Compound & Space group & Theory & Remark & Result \\
\hline
PbSnO$_3$/Ba$_{0.5}$Sr$_{0.5}$HfO$_3$ interface, pseudomorphic on Ba$_{0.5}$Pb$_{0.5}$SnO$_3$(001) & - & a dielectric-dependent hybrid with spin–orbit coupling & this method failed a lab check: barrier for electrons & conduction band offset E$_c$(Ba$_{0.5}$Sr$_{0.5}$HfO$_3$) − E$_c$(PbSnO$_3$) 2.12 eV \\
AgCoO$_2$(10$\bar{1}$0) [P6$_3$/mmc] covered by FeCo(110) [Pm$\bar{3}$m] & - & r2SCAN+rVV10 & - & shortest interatomic distance across the interface 1.86 Å; interface dipole (ID) -0.195 eV \\
MgAl3 & Pm-3m & DFT (r2SCAN) & - & modulus of rigidity 43 GPa; Young modulus 109 GPa \\
P63/mmc Hf2S(0001) on C2/c Ta2O5(111) & - & r2SCAN+rVV10 with HSE06 band edges & this method failed a lab check: a barrier's change between two metals on one substrate & electron Schottky barrier 0.365 eV; hole Schottky barrier 4.32 eV \\
Ba$_2$ZnAs$_2$(010) [Ibam] covered by YVO$_4$(100) [I4$_1$/amd] & - & r2SCAN+rVV10 & - & work of separation (WoS) 0.707 J/m2; shortest interatomic distance across the interface 2.78 Å; interface dipole (ID) 1.75 eV \\
Pnma TlF3(010) on P42/mnm MgF2(100) & - & r2SCAN+rVV10 & - & work of separation (WoS) 1.21 J/m2; shortest interatomic distance across the interface 1.99 Å; interface dipole (ID) -0.270 eV \\
Pr$_2$O$_2$S(0001) [P$\bar{3}$m1] covered by SrAg$_5$(10$\bar{1}$0) [P6/mmm] & - & r2SCAN+rVV10 & - & shortest interatomic distance across the interface 2.45 Å; interface dipole (ID) 0.701 eV \\
Pd(001) on YVO4(100) (zircon structure) & - & r2SCAN+rVV10 & this method failed a lab check: a work of adhesion's change between two substrates & interfacial cleavage energy 0.950 J/m2; W$_{adh}$ (upper limit 2 × metal surface energy) 0.949 J/m2; contact angle θ 123 deg \\